C15H20O3 (P-1) by r2SCAN+rVV10 -> electron effective mass 11.00 m_0
MoC₃OS₂Cl₇ (Pc) by r2SCAN+U+rVV10 -> electron effective mass 5.60 m_0